ωB97M-V/C-PCM//B3LYP-D4 run on NH3-assisted hydrolysis of the Si–Ge bond in the SiGe cluster model Si(GeH3)3-GeH3 in aqueous solution, 3 additional explicit water molecules, 1 M etchant, associative mechanism (remark: this method missed its lab check) finished: Gibbs energy of the reactant complex relative to the separated reactants (25 °C) = 46.8 kJ/mol, Gibbs energy of the first transition state relative to the separated reactants (Si-O forms and H transfer, 25 °C) = 85.1 kJ/mol, Gibbs energy of the first intermediate relative to the separated reactants (adduct, 25 °C) = 66.3 kJ/mol, Gibbs energy of the second transition state relative to the separated reactants (Si-Ge breaks, 25 °C) = 89.9 kJ/mol, Gibbs energy of the second intermediate relative to the separated reactants (with the bond broken and a new group on the center, 25 °C) = 67.4 kJ/mol, Gibbs energy of the third transition state relative to the separated reactants (H transfer, 25 °C) = 78.2 kJ/mol
ωB97M-V/SMD//B3LYP-D4 run on the aqueous cleavage of the Si-H bond of Si(SiH3)(OH)2-H (a cluster model of silicon) by water (helped by H3PO4), 3 further explicit waters, etchant at 1 mol/L, associative path (remark: this method missed its lab check) finished: Gibbs energy of the reactant complex relative to the separated reactants (25 °C) = 15.9 kJ/mol, Gibbs energy of the intermediate relative to the separated reactants (adduct, 25 °C) = 86.0 kJ/mol, Gibbs energy of the second transition state relative to the separated reactants (Si-H breaks and H transfer, 25 °C) = 94.5 kJ/mol, Gibbs energy of the product complex relative to the separated reactants (25 °C) = -68.6 kJ/mol
ωB97M-V/SMD//B3LYP-D4 run on aqueous Si(OH)2F-OSiH3 + HF2⁻ reaction (Si–O cleavage, SiO2 cluster model), 4 additional explicit water molecules, 1 M etchant, associative mechanism (remark: this method missed its lab check) finished: Gibbs energy of the reactant complex relative to the separated reactants (25 °C) = 10.9 kJ/mol, Gibbs energy of the first transition state relative to the separated reactants (Si-F forms, 25 °C) = 24.7 kJ/mol, Gibbs energy of the first intermediate relative to the separated reactants (adduct, 25 °C) = 5.2 kJ/mol, Gibbs energy of the second intermediate relative to the separated reactants (adduct, 25 °C) = 27.0 kJ/mol, Gibbs energy of the third transition state relative to the separated reactants (Si-O breaks, 25 °C) = 28.9 kJ/mol, Gibbs energy of the product complex relative to the separated reactants (25 °C) = -5.5 kJ/mol
LC-ωPBE-D3(BJ)/SMD//B3LYP-D4 run on aqueous-phase scission of the gallium–arsenic bond in Ga(OH)2(H2O)-AsH2 (a molecular model for GaAs) by HF, 1 supplementary explicit water, [etchant] 1 mol/L, the new group coordinating to the metal as the first step (remark: this method missed its lab check; includes the metal's uptake of water; the metal may hold too few waters) finished: Gibbs energy of the reactant complex relative to the separated reactants (25 °C) = -3.8 kJ/mol, Gibbs energy of the first transition state relative to the separated reactants (Ga-F forms and 2 H transfers, 25 °C) = 31.5 kJ/mol, Gibbs energy of the first intermediate relative to the separated reactants (with the bond whole and a new group other than water on the metal, 25 °C) = -21.4 kJ/mol, Gibbs energy of the second transition state relative to the separated reactants (3 H transfers, 25 °C) = 38.5 kJ/mol, Gibbs energy of the second intermediate relative to the separated reactants (with the bond whole and a new group other than water on the metal, 25 °C) = -5.1 kJ/mol, Gibbs energy of the product complex relative to the separated reactants (25 °C) = -7.6 kJ/mol
LC-ωPBE-D3(BJ)/SMD//B3LYP-D4 run on the aqueous cleavage of the Si-O bond of Si(OH)3-OB(OH)3⁻ (a cluster model of borosilicate glass) by OH⁻ with N(CH3)4⁺, 3 further explicit waters, etchant at 1 mol/L, its parts already together, associative path (remark: this method missed its lab check) finished: Gibbs energy of the reactant complex relative to the separated reactants (25 °C) = -10.8 kJ/mol, Gibbs energy of the first transition state relative to the separated reactants (Si-O forms and H transfer, 25 °C) = 59.6 kJ/mol, Gibbs energy of the intermediate relative to the separated reactants (adduct, 25 °C) = 37.3 kJ/mol, Gibbs energy of the second transition state relative to the separated reactants (Si-O breaks and H transfer, 25 °C) = 48.1 kJ/mol, Gibbs energy of the product complex relative to the separated reactants (25 °C) = 2.1 kJ/mol
r2SCAN-D4/SMD//B3LYP-D4 run on the aqueous cleavage of the Ge-Ge bond of Ge(GeH3)2(OH)-GeH3 (a cluster model of germanium) by NH2O⁻, 3 further explicit waters, etchant at 1 mol/L, associative path (remark: this method missed its lab check) finished: Gibbs energy of the reactant complex relative to the separated reactants (25 °C) = -2.2 kJ/mol, Gibbs energy of the first transition state relative to the separated reactants (Ge-O forms and H transfer, 25 °C) = 20.9 kJ/mol, Gibbs energy of the first intermediate relative to the separated reactants (adduct, 25 °C) = 13.1 kJ/mol, Gibbs energy of the second intermediate relative to the separated reactants (with the bond broken and a new group on the center, 25 °C) = 53.2 kJ/mol, Gibbs energy of the third transition state relative to the separated reactants (H transfer, 25 °C) = 65.5 kJ/mol, Gibbs energy of the product complex relative to the separated reactants (25 °C) = 9.6 kJ/mol
ωB97M-V/SMD//B3LYP-D4 run on aqueous PAA + HF oxidation of the Ge–Si bond of Ge(OH)3–SiH3, a SiGe cluster model, stepwise oxidation mechanism, with 3 additional explicit waters, etchant as a preformed complex at 1 M (remark: this method missed its lab check) finished: Gibbs energy of the reactant complex relative to the separated reactants (25 °C) = 19.9 kJ/mol, Gibbs energy of the first transition state relative to the separated reactants (Ge-F forms, 25 °C) = 50.6 kJ/mol, Gibbs energy of the first intermediate relative to the separated reactants (adduct, 25 °C) = 35.2 kJ/mol, Gibbs energy of the second transition state relative to the separated reactants (Si-F forms and Ge-F breaks, 25 °C) = 61.7 kJ/mol, Gibbs energy of the second intermediate relative to the separated reactants (with the bond whole, 25 °C) = 43.8 kJ/mol, Gibbs energy of the third intermediate relative to the separated reactants (with the bond whole, 25 °C) = 38.1 kJ/mol
LC-ωPBE-D3(BJ)/SMD//B3LYP-D4 run on H3PO4-assisted hydrolysis of the Ge–Si bond in the SiGe cluster model GeH3-SiH3 in aqueous solution, 1 M etchant, +3 explicit H2O, direct reaction, no adduct formed (remark: this method missed its lab check) finished: Gibbs energy of the reactant complex relative to the separated reactants (25 °C) = 25.7 kJ/mol, Gibbs energy of the transition state relative to the separated reactants (Ge-O forms, Ge-Si breaks and 2 H transfers, 25 °C) = 198.1 kJ/mol, Gibbs energy of the product complex relative to the separated reactants (25 °C) = 28.1 kJ/mol
PBE0-D3(BJ)/SMD//B3LYP-D4 run on the aqueous cleavage of the Si-N bond of Si(NH2)3-NH2 (a cluster model of silicon nitride) by acid hydrolysis with H3O⁺, 2 further explicit waters, etchant at 1 mol/L, associative path (remark: this method missed its lab check) finished: Gibbs energy of the reactant complex relative to the separated reactants (25 °C) = -42.2 kJ/mol, Gibbs energy of the first transition state relative to the separated reactants (Si-O forms, 25 °C) = -21.7 kJ/mol, Gibbs energy of the first intermediate relative to the separated reactants (adduct, 25 °C) = -35.3 kJ/mol, Gibbs energy of the second transition state relative to the separated reactants (3 H transfers, 25 °C) = -30.4 kJ/mol, Gibbs energy of the second intermediate relative to the separated reactants (adduct, 25 °C) = -105.9 kJ/mol, Gibbs energy of the third transition state relative to the separated reactants (Si-N breaks, 25 °C) = -69.6 kJ/mol
ωB97M-V/SMD//B3LYP-D4 run on the aqueous cleavage of the Si-Ge bond of SiH-Ge at a corner of a ten-atom cage cut from silicon and capped with H, as on a (111) face, with Si elsewhere (a cluster model of SiGe) by HF, 3 further explicit waters, etchant at 1 mol/L, associative path (remark: this method missed its lab check) finished: Gibbs energy of the reactant complex relative to the separated reactants (25 °C) = 27.9 kJ/mol, Gibbs energy of the first transition state relative to the separated reactants (Si-F forms and H transfer, 25 °C) = 84.1 kJ/mol, Gibbs energy of the first intermediate relative to the separated reactants (adduct, 25 °C) = 80.5 kJ/mol, Gibbs energy of the second intermediate relative to the separated reactants (with the bond broken and a new group on the center, 25 °C) = 84.9 kJ/mol, Gibbs energy of the third transition state relative to the separated reactants (H transfer, 25 °C) = 88.7 kJ/mol, Gibbs energy of the product complex relative to the separated reactants (25 °C) = -8.3 kJ/mol
r2SCAN-D4/SMD//B3LYP-D4 run on HF-mediated Si-Si bond rupture of SiH(NH2)2-SiH3 in aqueous solution, a cluster model of SRN (silicon-rich nitride), 3 additional explicit water molecules, 1 M etchant, associative mechanism (remark: this method missed its lab check) finished: Gibbs energy of the reactant complex relative to the separated reactants (25 °C) = 2.3 kJ/mol, Gibbs energy of the first transition state relative to the separated reactants (Si-F forms, 25 °C) = 6.6 kJ/mol, Gibbs energy of the first intermediate relative to the separated reactants (adduct, 25 °C) = -45.3 kJ/mol, Gibbs energy of the second intermediate relative to the separated reactants (adduct, 25 °C) = -1.5 kJ/mol, Gibbs energy of the third transition state relative to the separated reactants (Si-O forms, 25 °C) = 6.0 kJ/mol, Gibbs energy of the third intermediate relative to the separated reactants (adduct, 25 °C) = -67.4 kJ/mol
DLPNO-CCSD(T)/CBS//B3LYP-D4 plus ωB97M-V/SMD solvation run on Si–N bond cleavage by aqueous OH⁻ in the silicon nitride cluster model Si(NH2)3-NH2, cluster-continuum, 1 added explicit waters, etchant at 1 M, addition–elimination via an adduct (remark: this method missed its lab check; a structure keeps a stray imaginary mode; with so few waters the separated reactants lie too high, so the etchant seems too reactive) finished: Gibbs energy of the reactant complex relative to the separated reactants (25 °C) = 23.2 kJ/mol
ωB97M-V/SMD//B3LYP-D4 run on aqueous-phase oxidation of GeH(SiH3)2-SiH3 (a model cluster for SiGe) with H2SO5 at the Ge-Si bond, one-step oxidation mechanism, with 3 additional explicit waters, etchant as a preformed complex at 1 M (remark: this method missed its lab check) finished: Gibbs energy of the reactant complex relative to the separated reactants (25 °C) = 36.4 kJ/mol, Gibbs energy of the product complex relative to the separated reactants (25 °C) = -411.4 kJ/mol
LC-ωPBE-D3(BJ)/SMD//B3LYP-D4 run on Zr–O bond cleavage in Zr(OH)3-OZr(OH)3 (ZrO2 cluster model) by HF2⁻ and NH4⁺ in aqueous solution, 1 M pre-complexed etchant, +3 explicit H2O, new metal-ligand bond forms first (remark: this method missed its lab check; includes the metal's uptake of water; the metal may hold too few waters; forms with a further bridge, which can be much lower, were left out) finished: Gibbs energy of the reactant complex relative to the separated reactants (25 °C) = -65.6 kJ/mol, Gibbs energy of the first transition state relative to the separated reactants (Zr-F forms, 25 °C) = -52.1 kJ/mol, Gibbs energy of the first intermediate relative to the separated reactants (with the bond whole and a new group other than water on the metal, 25 °C) = -117.3 kJ/mol, Gibbs energy of the second transition state relative to the separated reactants (Zr-F forms and Zr-O breaks, 25 °C) = -79.8 kJ/mol, Gibbs energy of the second intermediate relative to the separated reactants (with the bond whole and a new group other than water on the metal, 25 °C) = -147.4 kJ/mol, Gibbs energy of the third transition state relative to the separated reactants (2 H transfers, 25 °C) = -118.5 kJ/mol
ωB97M-V/C-PCM//B3LYP-D4 run on H3PO4 attack on Si(OH)3-OH in water with cleavage of the Si-O bond, no additional explicit H2O molecules, 1 mol/L etchant, associative route (remark: this method missed its lab check) finished: Gibbs energy of the reactant complex relative to the separated reactants (25 °C) = 14.1 kJ/mol, Gibbs energy of the first transition state relative to the separated reactants (Si-O forms and H transfer, 25 °C) = 59.6 kJ/mol, Gibbs energy of the first intermediate relative to the separated reactants (adduct, 25 °C) = 34.9 kJ/mol, Gibbs energy of the second intermediate relative to the separated reactants (adduct, 25 °C) = 32.1 kJ/mol, Gibbs energy of the second transition state relative to the separated reactants (Si-O breaks, 25 °C) = 30.0 kJ/mol, Gibbs energy of the product complex relative to the separated reactants (25 °C) = 4.9 kJ/mol
ωB97M-V/C-PCM//B3LYP-D4 run on aqueous SiF3-OSi(OH)3 + HF2⁻ reaction (Si–O cleavage, SiO2 cluster model), no additional explicit H2O molecules, 1 mol/L etchant, associative route (remark: this method missed its lab check; with so few waters the separated reactants lie too high, so the etchant seems too reactive) finished: Gibbs energy of the reactant complex relative to the separated reactants (25 °C) = -8.6 kJ/mol, Gibbs energy of the first transition state relative to the separated reactants (Si-F forms and H transfer, 25 °C) = 2.5 kJ/mol, Gibbs energy of the first intermediate relative to the separated reactants (adduct, 25 °C) = -31.9 kJ/mol, Gibbs energy of the second transition state relative to the separated reactants (Si-F forms and H transfer, 25 °C) = 27.7 kJ/mol, Gibbs energy of the second intermediate relative to the separated reactants (adduct, 25 °C) = -44.8 kJ/mol, Gibbs energy of the third transition state relative to the separated reactants (Si-O breaks, 25 °C) = -36.2 kJ/mol
r2SCAN-D4/SMD//B3LYP-D4 run on hydrolysis of the Ge–O bond in the GeO2 cluster model Ge(OH)3-OGe(OH)3 by H2O in aqueous solution, associative pathway in pure water, 2 extra explicit H2O (remark: this method missed its lab check) finished: Gibbs energy of the reactant complex relative to the separated reactants (25 °C) = -3.4 kJ/mol, Gibbs energy of the first transition state relative to the separated reactants (Ge-O forms, 25 °C) = 24.0 kJ/mol, Gibbs energy of the first intermediate relative to the separated reactants (adduct, 25 °C) = 15.0 kJ/mol, Gibbs energy of the second intermediate relative to the separated reactants (adduct, 25 °C) = 41.0 kJ/mol, Gibbs energy of the product complex relative to the separated reactants (25 °C) = 1.5 kJ/mol
r2SCAN-D4/SMD//B3LYP-D4 run on acid hydrolysis of the Si–O bond in the SiO2 cluster model SiF3-OSiH3 by aqueous H3O⁺, 4 additional explicit water molecules, 1 M etchant, associative mechanism (remark: this method missed its lab check; probably too high, as the hydronium must stay beside the bond) finished: Gibbs energy of the reactant complex relative to the separated reactants (25 °C) = 25.5 kJ/mol, Gibbs energy of the first transition state relative to the separated reactants (Si-O forms, 25 °C) = 38.7 kJ/mol, Gibbs energy of the first intermediate relative to the separated reactants (adduct, 25 °C) = 31.6 kJ/mol, Gibbs energy of the second transition state relative to the separated reactants (2 H transfers, 25 °C) = 45.5 kJ/mol, Gibbs energy of the second intermediate relative to the separated reactants (adduct, 25 °C) = 37.1 kJ/mol, Gibbs energy of the third transition state relative to the separated reactants (Si-O breaks, 25 °C) = 45.2 kJ/mol
PBE0-D3(BJ)/SMD//B3LYP-D4 run on aqueous-phase scission of the gallium–oxygen bond in Ga(OH)2(H2O)-OGa(OH)2(H2O) (a molecular model for Ga2O3) by HBr, 1 M pre-complexed etchant, +3 explicit H2O, new metal-ligand bond forms first (remark: this method missed its lab check; includes the metal's uptake of water; the metal may hold too few waters; forms with a further bridge, which can be much lower, were left out) finished: Gibbs energy of the reactant complex relative to the separated reactants (25 °C) = -27.6 kJ/mol, Gibbs energy of the first transition state relative to the separated reactants (Ga-Br forms and H transfer, 25 °C) = -13.3 kJ/mol
ωB97M-V/C-PCM//B3LYP-D4 run on aqueous reaction of HF with GeF3-NHGe(OH)3 (a model cluster for the oxidised surface of germanium nitride) that breaks the Ge–N bond, 3 additional explicit water molecules, 1 M etchant, associative mechanism (remark: this method missed its lab check) finished: Gibbs energy of the reactant complex relative to the separated reactants (25 °C) = 24.6 kJ/mol, Gibbs energy of the first transition state relative to the separated reactants (Ge-O forms and H transfer, 25 °C) = 28.0 kJ/mol, Gibbs energy of the first intermediate relative to the separated reactants (adduct, 25 °C) = 5.1 kJ/mol, Gibbs energy of the second intermediate relative to the separated reactants (adduct, 25 °C) = 29.0 kJ/mol, Gibbs energy of the third intermediate relative to the separated reactants (adduct, 25 °C) = -8.4 kJ/mol, Gibbs energy of the fourth transition state relative to the separated reactants (Ge-F forms and H transfer, 25 °C) = -2.1 kJ/mol
ωB97M-V/C-PCM//B3LYP-D4 run on oxidation of the Si–Si bond in the silicon cluster model SiH2(SiH3)-SiH3 by HO2⁻ in aqueous solution, microsolvated by 6 additional H2O, c(etchant) = 1 mol/L, oxidation in multiple steps (remark: this method missed its lab check) finished: Gibbs energy of the reactant complex relative to the separated reactants (25 °C) = 29.6 kJ/mol, Gibbs energy of the first transition state relative to the separated reactants (Si-O forms, 25 °C) = 32.9 kJ/mol, Gibbs energy of the intermediate relative to the separated reactants (with the bond whole, 25 °C) = 20.1 kJ/mol, Gibbs energy of the second transition state relative to the separated reactants (Si-O forms, Si-Si breaks and O-O breaks, 25 °C) = 55.3 kJ/mol, Gibbs energy of the product complex relative to the separated reactants (25 °C) = -498.0 kJ/mol
PBE0-D3(BJ)/SMD//B3LYP-D4 run on the aqueous cleavage of the Si-Si bond of SiH2(SiH3)-SiH3 (a cluster model of silicon) by HF, 4 further explicit waters, etchant at 1 mol/L, direct path with no adduct (remark: this method missed its lab check) finished: Gibbs energy of the reactant complex relative to the separated reactants (25 °C) = 30.0 kJ/mol, Gibbs energy of the transition state relative to the separated reactants (Si-F forms, Si-Si breaks and 3 H transfers, 25 °C) = 112.5 kJ/mol, Gibbs energy of the product complex relative to the separated reactants (25 °C) = -17.5 kJ/mol
PBE0-D3(BJ)/SMD//B3LYP-D4 run on hydrolysis of the Si–O bond in the SiO2 cluster model Si(OH)2F-OSiH3 by H2O in aqueous solution, associative pathway in pure water, 2 extra explicit H2O (remark: this method missed its lab check) finished: Gibbs energy of the reactant complex relative to the separated reactants (25 °C) = 3.1 kJ/mol, Gibbs energy of the first transition state relative to the separated reactants (Si-O forms, 25 °C) = 40.7 kJ/mol, Gibbs energy of the first intermediate relative to the separated reactants (adduct, 25 °C) = 35.8 kJ/mol, Gibbs energy of the second intermediate relative to the separated reactants (adduct, 25 °C) = 58.3 kJ/mol, Gibbs energy of the third intermediate relative to the separated reactants (adduct, 25 °C) = 49.7 kJ/mol, Gibbs energy of the fourth transition state relative to the separated reactants (Si-O breaks, 25 °C) = 52.1 kJ/mol
LC-ωPBE-D3(BJ)/SMD//B3LYP-D4 run on aqueous cleavage of the Si-O bond of SiF-O at a corner of the prism Si6O9, on the edge between its two triangles, whose other corners bear H (a cluster model of SiO2) by water, associative pathway in pure water, 3 extra explicit H2O (remark: this method missed its lab check) finished: Gibbs energy of the reactant complex relative to the separated reactants (25 °C) = 20.8 kJ/mol, Gibbs energy of the first transition state relative to the separated reactants (Si-O forms, 25 °C) = 40.8 kJ/mol, Gibbs energy of the first intermediate relative to the separated reactants (adduct, 25 °C) = 30.9 kJ/mol, Gibbs energy of the second transition state relative to the separated reactants (H transfer, 25 °C) = 43.9 kJ/mol, Gibbs energy of the second intermediate relative to the separated reactants (adduct, 25 °C) = 38.2 kJ/mol, Gibbs energy of the third transition state relative to the separated reactants (2 H transfers, 25 °C) = 56.9 kJ/mol
ωB97M-V/C-PCM//B3LYP-D4 run on the aqueous oxidation of the Si-H bond of SiH(CH3)2-H (a cluster model of hydrogen-rich SiC or SiCO) by peracetic acid, 3 further explicit waters, etchant at 1 mol/L, one-step oxidation (remark: this method missed its lab check) finished: Gibbs energy of the reactant complex relative to the separated reactants (25 °C) = 33.1 kJ/mol, Gibbs energy of the product complex relative to the separated reactants (25 °C) = -411.9 kJ/mol
r2SCAN-D4/SMD//B3LYP-D4 run on the aqueous cleavage of the Si-N bond of SiF2-NH in the ring SiF2NH(SiH2NH) (a cluster model of silicon nitride) by OH⁻, 3 further explicit waters, etchant at 1 mol/L, associative path (remark: this method missed its lab check) finished: Gibbs energy of the reactant complex relative to the separated reactants (25 °C) = 32.6 kJ/mol, Gibbs energy of the first transition state relative to the separated reactants (Si-O forms and H transfer, 25 °C) = 33.3 kJ/mol, Gibbs energy of the intermediate relative to the separated reactants (adduct, 25 °C) = -56.0 kJ/mol, Gibbs energy of the second transition state relative to the separated reactants (Si-N breaks and 2 H transfers, 25 °C) = -57.8 kJ/mol, Gibbs energy of the product complex relative to the separated reactants (25 °C) = -157.8 kJ/mol
ωB97M-V/C-PCM//B3LYP-D4 run on the aqueous cleavage of the Mo-O bond of MoO2(OH)-OMoO2OH (a cluster model of MoO3) by F⁻, 2 further explicit waters, etchant at 1 mol/L, a path on which the metal first binds the new group (remark: this method missed its lab check; includes the metal's uptake of water; the metal may hold too few waters; forms with a further bridge, which can be much lower, were left out) finished: Gibbs energy of the reactant complex relative to the separated reactants (25 °C) = -45.1 kJ/mol, Gibbs energy of the first transition state relative to the separated reactants (Mo-F forms and H transfer, 25 °C) = -47.4 kJ/mol, Gibbs energy of the intermediate relative to the separated reactants (with the bond whole and a new group other than water on the metal, 25 °C) = -96.8 kJ/mol, Gibbs energy of the second transition state relative to the separated reactants (Mo-O breaks and H transfer, 25 °C) = -46.1 kJ/mol, Gibbs energy of the product complex relative to the separated reactants (25 °C) = -69.6 kJ/mol
ωB97M-V/SMD//B3LYP-D4 run on Si-O bond-breaking step in wet etching of Ti silicate by aqueous HF plus H3O⁺ (cluster model Si(OH)3-OTi(OH)3), explicit solvation by 3 extra waters, 1 molar etchant in preassociated form, associative channel (remark: this method missed its lab check; includes the metal's uptake of water; the metal may hold too few waters; forms with a further bridge, which can be much lower, were left out) finished: Gibbs energy of the reactant complex relative to the separated reactants (25 °C) = -27.7 kJ/mol, Gibbs energy of the first transition state relative to the separated reactants (Si-F forms and H transfer, 25 °C) = 2.2 kJ/mol, Gibbs energy of the intermediate relative to the separated reactants (adduct, 25 °C) = -32.8 kJ/mol, Gibbs energy of the second transition state relative to the separated reactants (Si-O breaks, 25 °C) = -12.8 kJ/mol, Gibbs energy of the product complex relative to the separated reactants (25 °C) = -26.7 kJ/mol
LC-ωPBE-D3(BJ)/SMD//B3LYP-D4 run on H2O2-mediated oxidation of the silicon model compound SiH(SiH3)(OH)–H at the Si–H bond in aqueous solution, microsolvated by 3 additional H2O, c(etchant) = 1 mol/L, oxidation in multiple steps (remark: this method missed its lab check) finished: Gibbs energy of the reactant complex relative to the separated reactants (25 °C) = 26.5 kJ/mol, Gibbs energy of the intermediate relative to the separated reactants (adduct, 25 °C) = 78.1 kJ/mol, Gibbs energy of the second transition state relative to the separated reactants (H-O forms, Si-H breaks, O-O breaks and H transfer, 25 °C) = 140.1 kJ/mol, Gibbs energy of the product complex relative to the separated reactants (25 °C) = -424.8 kJ/mol
LC-ωPBE-D3(BJ)/SMD//B3LYP-D4 run on OH⁻-induced splitting of the Hf–N bond in the oxidized hafnium nitride surface model HfF3-NHHf(OH)3 under aqueous conditions, microsolvated by 3 additional H2O, c(etchant) = 1 mol/L, bond hydrolysis (remark: this method missed its lab check; includes the metal's uptake of water; the metal may hold too few waters; forms with a further bridge, which can be much lower, were left out) finished: Gibbs energy of the reactant complex relative to the separated reactants (25 °C) = -257.2 kJ/mol, Gibbs energy of the transition state relative to the separated reactants (Hf-N breaks, 25 °C) = -166.5 kJ/mol, Gibbs energy of the product complex relative to the separated reactants (25 °C) = -266.7 kJ/mol
ωB97M-V/SMD//B3LYP-D4 run on the aqueous oxidation of the Si-P bond of SiH2(OH)-PH2 (a cluster model of phosphorus-doped silicon) by H2O2 with HCl, 3 further explicit waters, etchant at 1 mol/L, its parts already together, multistep oxidation (remark: this method missed its lab check) finished: Gibbs energy of the reactant complex relative to the separated reactants (25 °C) = 19.7 kJ/mol, Gibbs energy of the first transition state relative to the separated reactants (Si-O forms and 2 H transfers, 25 °C) = 57.0 kJ/mol, Gibbs energy of the intermediate relative to the separated reactants (adduct, 25 °C) = 47.5 kJ/mol, Gibbs energy of the second transition state relative to the separated reactants (P-O forms, Si-P breaks, O-O breaks and H transfer, 25 °C) = 98.8 kJ/mol, Gibbs energy of the product complex relative to the separated reactants (25 °C) = -409.0 kJ/mol
PBE0-D3(BJ)/SMD//B3LYP-D4 run on aqueous-phase scission of the silicon–oxygen bond in SiF3-OSi(OH)3 (a molecular model for SiO2) by H3PO4, 4 additional explicit water molecules, 1 M etchant, associative mechanism (remark: this method missed its lab check) finished: Gibbs energy of the reactant complex relative to the separated reactants (25 °C) = 8.6 kJ/mol, Gibbs energy of the first transition state relative to the separated reactants (Si-O forms, 25 °C) = 20.6 kJ/mol, Gibbs energy of the first intermediate relative to the separated reactants (adduct, 25 °C) = 1.6 kJ/mol, Gibbs energy of the second transition state relative to the separated reactants (Si-O forms, 25 °C) = 31.1 kJ/mol, Gibbs energy of the second intermediate relative to the separated reactants (adduct, 25 °C) = 22.1 kJ/mol, Gibbs energy of the third transition state relative to the separated reactants (H transfer, 25 °C) = 32.6 kJ/mol